{"compound": "Cu2HfP2", "space_group": "P-3m1, #164", "system": "under biaxial strain of -1% in the (0001) plane", "method": "PET-OMAD-S (machine-learned potential)", "remark": "without LO-TO splitting", "top optical phonon [cm-1]": 371}
{"compound": "Sc4ZrAu", "space_group": "P4/mmm", "method": "HSE06 hybrid DFT", "remark": "without LO-TO splitting", "top optical phonon [cm-1]": 199}
{"compound": "Cu6SbSn", "space_group": "P-6m2", "method": "SevenNet-l3i5 (machine-learned potential)", "remark": "without LO-TO splitting", "top optical phonon [cm-1]": 204}
{"compound": "Pb3HgSSe3", "space_group": "Cm, #8", "method": "DFT-LDA", "remark": "without LO-TO splitting", "top optical phonon [cm-1]": 228}
{"compound": "CoCu6", "space_group": "R-3m", "method": "MACE-MPA-0 (machine-learned potential)", "remark": "without LO-TO splitting", "top optical phonon [cm-1]": 231}
{"compound": "Ta4CoNi3Si4", "space_group": "Pmm2, #25", "method": "PET-OMat-S (machine-learned potential)", "remark": "without LO-TO splitting", "top optical phonon [cm-1]": 356}
{"compound": "CsHgAlP2", "space_group": "C2/m, #12", "method": "DFT (PBEsol)", "remark": "without LO-TO splitting", "top optical phonon [cm-1]": 425}
{"compound": "CsHfSb", "space_group": "P4/nmm, #129", "method": "SevenNet-l3i5 (machine-learned potential)", "remark": "without LO-TO splitting", "top optical phonon [cm-1]": 167}